Computed values

## VTa₄HfC₄ in P2/m, no. 10, neutral C-site vacancy (next to 2 Hf, 3 Ta and 1 V), 30-atom cell, chemical potentials of the pure elements
PBEsol results
remark: doubtful: it relaxed to a cell whose proportions differ from the given one's by over 8%
formation enthalpy: 2.17 eV

## Hf3Zr2CN4 in I4mm, P substituting for C, 1 in 5
SOGGA11 results
remark: doubtful: it includes the strain energy of another functional's geometry
substitutional energy: 1.95 eV

## CuGdO₂ in R-3m, no. 166
PBEsol results
bulk modulus K: 123 GPa

## RuMoTi₂Sr₄O₁₂ in I4/mmm, no. 139
r2SCAN results
atomic volume: 12.1 Å³ per atom

## Pt₂LaGe (100) in Pnma, no. 62, 11.4 Å thin film
optPBE-vdW results
remark: doubtful: it includes the strain energy of another functional's geometry
E_surf: 1.38 J/m2

## Sn₄InAlMn₆Zr in P-6m2, no. 187
PBEsol results
atomic volume: 16.2 Å³ per atom

## Ag₂Au₄Ca (101) in I4/mmm, no. 139, 4.3 Å thin film
HSE06 results
D(E) averaged from about 0.2 eV below to about 0.2 eV above E_F: 0.310 states/eV per atom

## Li12TaBi3O16 in R3m
PBEsol results
formation energy from the elements: -1.81 eV per atom

## CoZnAg₂TeO₆ in C2, no. 5
MACE-MPA-0 (machine-learned potential) results
bulk modulus K: 69 GPa

## Ni₅CoFe₆ in P4/mmm, no. 123, Ru replacing Co, site fraction 1/4
PBEsol results
D(E) averaged from about 0.4 eV below to about 0.4 eV above E_F: 0.994 states/eV per atom
spin polarisation of the electronic states near the Fermi level: -11.29 %
total spin magnetic moment of the cell: 74.79 μB
largest atomic spin magnetic moment: 2.598 μB

## Zn₂Ni₃La, (110)-oriented film, approximately 12 Å thick, indexed in the unit cell of the ordered structure
HSE12 results
work function: 3.44 eV

## GaPd₂SrSi in P4/nmm, no. 129
PET-MAD-S 1.6 (machine-learned potential) results
second-order elastic constant C44: 37.85 GPa
Hill-averaged Poisson ratio: 0.353
polycrystalline P-wave velocity: 4.426 km/s
v_t (polycrystal): 2.108 km/s
Debye temperature derived from elastic moduli: 263.7 K